crystal  space group  case  theory  remark  result
single rhodium adatom on rhodium (111) with germanium on a quarter of the top-layer lattice sites  -  -  r²SCAN+rVV10  not checked against measurements; the slab's magnetism may be an artefact; the added element's arrangement is assumed  Ed (hopping, easiest direction) 0.616 eV; Ea for exchange with a surface atom 1.039 eV
gas-phase dissociative electron attachment e⁻ + TeMe(SMe) → TeMe⁻ + SMe  -  -  B2GP-PLYP-D3(BJ)//ωB97X-D3(BJ)  not checked against measurements  thermochemical threshold at 0 K 0.52 eV
SiH4 adsorbed on AlN(10-10) carrying a single NH2 on every top-layer Al and a single H on every top-layer N  -  molecular adsorption, coverage 1.08 nm⁻²  HSE06-D3//r²SCAN+rVV10  not checked against measurements  electronic adsorption energy ΔE_ads, exothermic negative -0.32 eV
amorphous InGaZnO4 of low density (5.24 g/cm³)  -  O atom (neighbours Zn at 1.94 Å (which has 4 O), Zn at 1.96 Å (4 O), In at 2.00 Å (4 O); 3.72 Å from the defect) at an O vacancy (charge 0; the missing O was bonded to 1 In, 1 Ga and 1 Zn; nearest metals Zn at 1.7 Å, In at 1.7 Å, Ga at 2.8 Å, In at 3.1 Å and Ga at 3.3 Å)  r²SCAN with half a core hole  such values missed their lab check; a learned potential made the glass  O K-edge XAS onset shift vs. the same atom in the defect-free structure -0.53 eV; centre-of-gravity shift of the O K-edge absorption spectrum with respect to the same atom in the defect-free cell 0.19 eV
BaSi2  P6/mmm  r2SCAN structure  r²SCAN+SOC  the lattice has imaginary phonons at 295 K in one or more functionals  resistivity–mean free path product for transport along a, constant-λ approximation 9.31 ×10⁻¹⁶ Ω m²; ρ₀λ product along c (constant mean free path approximation) 35.3 ×10⁻¹⁶ Ω m²; ρ×λ figure of merit (constant mean free path, from the isotropic average of the conductivity tensor) 12.3 ×10⁻¹⁶ Ω m²
ZrSiO4  I41/amd  P on Si's site, charge +1  r2SCAN meta-GGA  such values missed their lab check  average change in oxygen 1s binding energy from its perfect-crystal value for 4 atoms 1.5 Å from the defect center (initial-state approximation) 1.17 eV; average change in oxygen 1s binding energy from its perfect-crystal value for 4 atoms 3.3 Å from the defect center (initial-state approximation) 0.29 eV; average change in oxygen 1s binding energy from its perfect-crystal value for 5 atoms 3.6 Å from the defect center (initial-state approximation) 0.26 eV
amorphous SiO2 surface with an OH density of 4.1 nm⁻²  -  reaction O-H* + MoF6 → O-MoF5* + HF at a full inhibitor layer of butylphosphonic acid (bound by BuPO3H2 + OH* → PC4H10O3* + H2O; 3.4 per nm²), 1.45 nm² periodic slab, gas held at 10 Pa  transition-state theory on rev-vdW-DF2//r²SCAN+rVV10  not checked against measurements; one patch of a glass that a learned potential made; the slab has a lower form; with estimated vibrations  log₁₀ of the net reaction rate per surface site (s⁻¹) at 250 °C, side reactions ignored -21.0; log₁₀ of the net reaction rate per surface site (s⁻¹) at 400 °C, side reactions ignored -16.1; log₁₀ of the net reaction rate per surface site (s⁻¹) at 550 °C, side reactions ignored -13.0
gaseous CoClBr⁻  -  triplet, anion of: bromochlorocobalt  ωB97X-D3(BJ)  -  Co–Cl distance 2.179 angstrom; Co–Br distance 2.315 angstrom; bromine–cobalt–chlorine angle 180 deg
Mo(110) with half a monolayer of O adsorbed at three-fold hollows in a (2×1) pattern  -  surface Mo atom (bonded to O and 10 Mo, and to O of the adsorbate; 1.1 Å below the adsorbate-free surface's top heavy atom) beside the adsorbed product of the step MeOH → OMe* + H* (MeOH dissociates at a bond to H), adsorbate coverage of 0.89 per nm²  r²SCAN ΔSCF on r²SCAN+rVV10 geometries  the product may have lower forms  binding energy of the Mo 3d5/2 photoemission line (zero at the Fermi level, calibrated using one measured line) 228.24 eV; EB(Mo 3d5/2) − EB(substrate Mo 3d5/2) 0.35 eV; ΔBE_initial(Mo 3d5/2) vs. substrate peak 0.44 eV; screening component of the substrate-referenced molybdenum 3d5/2 binding-energy shift -0.09 eV
Cu(CF3C(O)CC(CF3)O)/Cu(111)  -  -  r²SCAN+rVV10//rev-vdW-DF2  the same calculation in rev-vdW-DF2 missed its lab check  reaction energy of formation from solid copper and the gases H2O, CH4, HF and H2 11.01 eV
gas-phase dissociative ionization e⁻ + MeCHO → HCO⁺ + CH3 + 2 e⁻  -  parent molecule: acetaldehyde  B2GP-PLYP-D3(BJ)//ωB97X-D3(BJ)  this method's mean absolute error is over its lab check's limit  thermochemical threshold at 0 K 11.66 eV
clean ruthenium (0001) surface  -  reaction [CH3S]* + HfCl4 → Cl* + [CH3S]HfCl3 at a full inhibitor layer of methanethiol (bound by MeSH → CH3S* + ½ H2; 6.3 per nm²), 1.57 nm² periodic slab, gas held at 10 Pa  transition-state theory on optB88-vdW//r²SCAN+rVV10  not checked against measurements; a higher saddle may lie on the way; from a constrained structure, not a true saddle; the separated products may be too high; with estimated vibrations  log₁₀ of the net reaction rate per surface site (s⁻¹) at 150 °C, side reactions ignored -9.6; log₁₀ of the net reaction rate per surface site (s⁻¹) at 250 °C, side reactions ignored -6.8; log₁₀ of the net reaction rate per surface site (s⁻¹) at 350 °C, side reactions ignored -4.8
isolated neutral Ti–Ir atom pair  -  lowest state found, E(AB) − E(A) − E(B)  scalar-relativistic MP2  not checked against measurements; lacks spin-orbit coupling, which matters here  pair interaction energy at an interatomic distance of 1 Å 129.3 eV; pair interaction energy at an interatomic distance of 1.1 Å 74.57 eV; pair interaction energy at an interatomic distance of 1.2 Å 41.09 eV
t-phase ZrO2 (P42/nmc) with 6.25% Ga (cation-site basis) and 1.56% compensating O vacancies (O-site basis)  -  relaxed lattice parameters and positions (zero stress), one Zr30Ga2O63 SQS, no configurational averaging  r²SCAN+rVV10  -  average QTAIM atomic charge of Ga 1.99 e; average QTAIM atomic charge of Zr 2.69 e; average QTAIM atomic charge of O -1.35 e
α-Al2O3  -  O self-interstitial, charge +2, spin 1, about C1 symmetry, nucleus: O with 1 O at 1.33 Å and 3 Al at 1.88 to 2.18 Å, 1.33 Å from the atom with the most spin  HSE06 hybrid DFT  a lower, rearranged state exists; the ground state is unsure  smallest-magnitude principal value of the ¹⁷O hyperfine tensor -0.17 MHz; ¹⁷O HFC principal value Aii (second largest in magnitude) 14.4 MHz; ¹⁷O principal hyperfine coupling constant (largest in magnitude) -53.9 MHz; core spin-polarisation contribution to A_iso(¹⁷O) 19.7 MHz
reaction Co(EtCp)* + H* → Co* + EtCpH* on Al/Co-terminated CoAl(110)  -  EtCpH: 1-ethylcyclopentadiene  optB88-vdW//rev-vdW-DF2  this method puts whole depositions too far uphill; the program warned about an electronic state  reaction energy for separately adsorbed reactants and products 1.06 eV